First-principles data

| Crystal | Symmetry | System | Method | Remark | Result |
|---|---|---|---|---|---|
| delafossite CuAlO2 | R-3m, #166 | substitutional Ru on the Al site (Ru_{Al}), 1 out of 7 | HSE06 hybrid DFT | - | lattice parameter along the a axis 2.894 angstrom; cell parameter along the c axis 16.93 angstrom; mean distance between the dopant and its 6 nearest neighbours 2.040 angstrom; atomic volume change ΔΩ/Ω0 2.775 % |
| Al4 Ba1 O8 Sr1 | Imm2, #44 | neutral vacancy on the O sublattice (V_{O}) (site 3 of 3), 28-site supercell, all Δμ = 0 relative to the elemental phases | SevenNet-0+D3(BJ) (machine-learned potential) | - | ΔEf 6.94 eV |
| Cu8Sb | I4/mmm | (110) surface, 11.0 Å film | r²SCAN+SOC | - | work function φ 4.56 eV |
| Fe1 Ir1 Pt6 | I4/mmm, #139 | - | DFT (PBEsol) | - | V/N 14.5 A^3/atom |
| Al4 Ir2 Mn1(0001) | R-3m, #166 | slab thickness = 6.7 Å | DFT (PBEsol) | - | work function φ 4.10 eV |
| Hf1 N1 Sc1(11-20) | P3m1, #156 | slab thickness = 4.8 Å | rMS-RPBEl | - | work function φ 2.90 eV |
| AgCoF4 | P2/m | Rh substituting for Co, 1 in 4 | vdW-DF-cx | doubtful: the moment doesn't fit the electron count, so bands are partly filled on this k-mesh | cell spin magnetic moment 4.169 μB; largest single-site spin moment (m_max) 2.931 μB |
| Sn3O4 | P21/c | sheet, 1 layer | HSE06+D3 | - | calculated lowest direct bandgap 3.729 eV |
| Cl4 K1 O1 Os1 | C2/m, #12 | - | r2SCAN meta-GGA | doubtful | net spin moment 0.14 μ_B/atom |
| Ag2 Hg1 S3 Sn1 Te1(010) | Cm, #8 | slab thickness = 4.1 Å | DFT (PBEsol) | - | E_surf 0.40 J/m² |
| In2 Sn7 | P-31m, #162 | - | HSE12s+SOC | - | calculated E_gap 0.00 eV |
| Bi1 Te1 U1(001) | P4/nmm, #129 | slab thickness = 8.9 Å | DFT (PBEsol) | - | E_surf 0.54 J/m² |